Computed values

non-crystalline InGaZnO4, O atom (neighbours Ga at 1.86 Å (which has 4 O), Zn at 2.03 Å (5 O), In at 2.20 Å (6 O), In at 2.31 Å (6 O); 3.73 Å from the defect) at an O vacancy holding one H (charge +1; as H on metal; the missing O was bonded to 1 In, 2 Ga and 1 Zn; nearest metals Zn at 2.0 Å, Ga at 2.2 Å, In at 2.3 Å, Zn at 3.3 Å and Ga at 3.4 Å) by LAK ΔSCF on r2SCAN geometries (remark: not checked against measurements; a learned potential made the glass; includes a lasting rearrangement of the glass; without the cell's charged background, about 0.2 eV higher per unit of positive charge) -> EB(O 1s) − ⟨EB(O 1s, defect-free film)⟩ 0.16 eV